Simulation summary

* CdIn2O4 in I41/amd, Sn substituting for Cd, 1 in 4: HSE06 theoretical width of the largest electronic gap close to EF 1.256 eV, theoretical energy separation between the highest filled and lowest empty states 0.613 eV
* Ti3PN in Cmcm: PBEsol Debye temperature derived from elastic moduli 712.8 K
* lanthanum palladium copper arsenide (La2PdCu3As4) in P-4m2, neutral antisite Pd on the Cu sublattice (Pd_{Cu}) (5-fold site), 30-atom simulation cell: r2SCAN average DOS within approximately ±0.4 eV of the Fermi level 0.323 states/eV per atom
* intermetallic CoNiIn6 in Pmn2_1: PBEsol excess enthalpy over a mechanical mixture of P42/mnm CoIn3 and P42/mnm NiIn3 1.853 meV atom⁻¹
* Ge3N4 in I41/amd, Mn substituting for Ge (6-fold site), 1 in 12: PBEsol energy of substitution -0.5 eV
* BaCuSeF in P4/nmm, S dopant on a F site (S_{F}), 1 in every 8 substituted: SevenNet-l3i5+D3(BJ) (machine-learned potential) energy of substitution 4.8 eV
* MoV4SSe9 in R3m, neutral Se vacancy (Vac_{Se}) (site 3 of 9), 45-atom simulation cell: rVV10 average DOS within approximately ±0.4 eV of the Fermi level 0.416 states/eV per atom, spin polarization ratio near the Fermi energy -25.57 %, cell spin magnetic moment 9.567 μ_B, largest local magnetic moment (spin contribution) 0.920 μ_B
* intermetallic CoAgAl2 in I-4m2, Cu dopant on a Co site (Cu_{Co}), 1 in every 9 substituted: r2SCAN average DOS within approximately ±0.4 eV of the Fermi level 0.365 states/eV per atom